Compound	Space group	System	Theory	Remark	Result
YZr2N3	P-3m1	-	PBEsol	without LO-TO splitting	top optical phonon 499 cm-1
tetragonal AlAg5	P4/mmm	neutral Al_i, simulation box of 24 atoms	r²SCAN+D3(BJ)	-	density of states within about 0.4 eV of the Fermi level 0.226 states/eV per atom
Cs2PbZn2S4	C2/m	-	PBEsol	without LO-TO splitting	top optical phonon 314 cm-1
orthorhombic Al2Ga3In3P8	Pmm2	Si_P (next to 1 Al, 1 Ga and 2 In), sublattice concentration 1/16	r2SCAN	-	lattice constant a 3.946 Å; lattice constant b 7.953 Å; lattice constant c 11.42 Å; mean distance from the doped site to its 4 nearest neighbours 2.487 Å; change in volume per atom 0.523 %
In2Ag6Au3	-	(001)-oriented slab, thickness: approx. 10 Å, indexing: ordered cell, substitution: Co for outermost Ag	PBEsol	-	mean distance to the nearest neighbour 2.607 Å; height between the outermost atoms 7.791 Å; distance from a replaced site to the nearest atom of the rest of the film 2.544 Å
monoclinic Ge2Si5C	Cm	(010) slab, slab thickness = 7.3 Å	r²SCAN+D3(BJ)+SOC	doubtful: it includes the strain energy of another functional's geometry	surface energy 1.17 J/m2
tetragonal ordered CuSe0.5Te0.5	I-42d	-	rSCAN	-	theoretical band gap 0.00 eV
gamma-H4NBr	P4/nmm	sheet, 1 layer	r²SCAN+D3(BJ)	-	electron affinity 1.89 eV
monoclinic Sn3O4	P2_1/c	-	r²SCAN+rVV10	-	mean electron mass 0.53 m_e
cubic Al8Cu3Ru	Pm-3m	Li_Cu, sublattice concentration 1/6	r2SCAN	-	substitution energy 1.31 eV
cubic Zn3BaP3	Pm-3n	Cd_Zn, sublattice concentration 1/12	r2SCAN	-	density of states within about 0.4 eV of the Fermi level 0.180 states/eV per atom
β-InSe	-	Au_Se, sublattice concentration 1/16	r²SCAN+D3(BJ)	-	lattice constant a 4.025 Å; lattice constant c 16.73 Å; mean distance from the doped site to its 3 nearest neighbours 2.708 Å; change in volume per atom -1.585 %